Al1 Hf2 N1 in R-3m (in the Hf2GaN lattice) was studied in r2SCAN, where its mean nearest-neighbour distance equals 2.388 angstrom and its ⟨d⟩ from the Al site to its 12 NNs equals 3.038 angstrom.
Within r2SCAN, Cl3 Pb1 Tl1 in Pnma (in the TlPbBr3 lattice) is found to have a mean nearest-neighbour distance of 3.022 angstrom and an average distance from the Cl site to its first coordination shell of 3.428 angstrom.
Within PBEsol, Rh3Au in Pm-3m (on the lattice of Pt3Au) is found to have a mean nearest-neighbour distance of 2.797 angstrom and a ⟨d⟩ from the Rh site to its 12 NNs of 2.797 angstrom.
Within r2SCAN, Al4 Rh1 Sc1 Sn1 in P4/mmm (in the ScRhGaAl4 lattice) is found to have a mean nearest-neighbour distance of 2.599 angstrom and a ⟨d⟩ from the Sn site to its 12 NNs of 2.931 angstrom.
Within r2SCAN, Al3 Cu3 Ni2 Pd4 in P3m1 (in the Ni2Pd4Cu3Sn3 lattice) is found to have a mean nearest-neighbour distance of 2.567 angstrom and an average distance from the Al site to its first coordination shell of 2.753 angstrom.
C6H18N8O6S2 in P-1 (biaxially strained by -3.6% in the (001) plane, cell otherwise fixed) was studied in HSE06+D3, where its mean nearest-neighbour distance equals 1.107 angstrom, its smallest first-neighbour distance of nitrogen equals 1.010 angstrom and its longest N–X distance (X = first-shell neighbor) equals 1.021 angstrom.
C1 N2 Nb2 Ta1 in P3m1 (in the TaW2CN2 lattice) was studied in r2SCAN, where its mean nearest-neighbour distance equals 2.197 angstrom and its ⟨d⟩ from the Nb site to its 6 NNs equals 2.208 angstrom.
tetragonal rutile VO2 (under +3% shear between [001] and [100]) was studied in r2SCAN, where its mean nearest-neighbour distance equals 1.897 angstrom, its smallest first-neighbour distance of oxygen equals 1.897 angstrom and its longest O–X distance (X = first-shell neighbor) equals 1.929 angstrom.
Within r2SCAN, Sn3STe2 in Cm (remark: doubtful: two programs disagree under PBEsol) is found to have a mean nearest-neighbour distance of 2.874 angstrom.
Within PBEsol, Au5 Fe3 in P2/m (in the Fe3Ir5 lattice) (remark: doubtful) is found to have a mean nearest-neighbour distance of 2.564 angstrom and a ⟨d⟩ from the Au site to its 12 NNs of 2.644 angstrom.
Within r2SCAN, AsTe in Fm-3m (+1% uniaxial strain along [001], other dimensions held) is found to have a mean nearest-neighbour distance of 2.952 angstrom, a smallest first-neighbour distance of arsenic of 2.952 angstrom and a longest As–X distance (X = first-shell neighbor) of 2.981 angstrom.
Within r2SCAN, In1 N8 Sc1 Y6 in C2/m (biaxially strained by +2% in the (001) plane, cell otherwise fixed) is found to have a mean nearest-neighbour distance of 2.419 angstrom, a smallest first-neighbour distance of scandium of 2.363 angstrom and a longest Sc–X distance (X = first-shell neighbor) of 2.379 angstrom.
Within rev-vdW-DF2, Hf1 Pt2 Se3 Te3 in Cm (in the VPt2Se3Te3 lattice) is found to have a mean nearest-neighbour distance of 2.602 angstrom and a ⟨d⟩ from the Hf site to its 6 NNs of 2.793 angstrom.
Within PBEsol, Ir1 Mn1 Pt1 Ti1 in Pmmm (in the TiMnCoPt lattice) is found to have a mean nearest-neighbour distance of 2.604 angstrom and a ⟨d⟩ from the Ir site to its 12 NNs of 2.643 angstrom.
Ge1 Se2 Sn1 in R-3m (+3% strain along the [11-20] axis, no transverse cell relaxation) was studied in r2SCAN, where its mean nearest-neighbour distance equals 2.893 angstrom, its smallest first-neighbour distance of tin equals 2.976 angstrom and its longest Sn–X distance (X = first-shell neighbor) equals 3.022 angstrom.
Ba3 Ni1 O4 in R-3c (biaxially strained by +1% in the (0001) plane, cell otherwise fixed) was studied in PBEsol, where its mean nearest-neighbour distance equals 2.271 angstrom, its smallest first-neighbour distance of oxygen equals 1.818 angstrom and its longest O–X distance (X = first-shell neighbor) equals 2.725 angstrom.